Calculated properties

r2SCAN+D3(BJ)-ATM predicts that the aluminum gallium phosphide Al₅GaP₆ in #157 ((0001)-plane biaxial strain: -1.6%) has a lowest zone-center optical phonon frequency (negative if imaginary) of 100.9 1/cm.
DFT (PBE) gives TiSiC₂ in #160 (under uniaxial strain of -1% in the [0001] direction) a lowest zone-center optical phonon frequency (negative if imaginary) of 171.7 1/cm.
MACE-MPA-0+D3(BJ) (machine-learned potential) predicts that Zn2NBr in Pnma has a lowest zone-center optical phonon frequency (negative if imaginary) of -41.75 1/cm.
PET-OMat-S (machine-learned potential) predicts that the ruthenium lead tantalum oxide RuPb₂TaO₆ in #225 has a lowest zone-center optical phonon frequency (negative if imaginary) of -97.66 1/cm.
vdW-DF-cx gives PbGeSSe in R3m a lowest zone-center optical phonon frequency (negative if imaginary) of 62.51 1/cm.
DFT (PBE) predicts that Ga2AlP3 in I-4m2 (-1.6% biaxial strain in the (001) plane) has a lowest zone-center optical phonon frequency (negative if imaginary) of 95.65 1/cm.
bond-order (force field) predicts that ordered CdSe₀.₅Te₀.₅ in #160 ((0001)-plane biaxial strain: +2.4%) has a lowest zone-center optical phonon frequency (negative if imaginary) of 56.91 1/cm.
PET-MAD-S 1.6 (machine-learned potential) predicts that KBr₂Cl in #123 has a lowest zone-center optical phonon frequency (negative if imaginary) of -28.92 1/cm.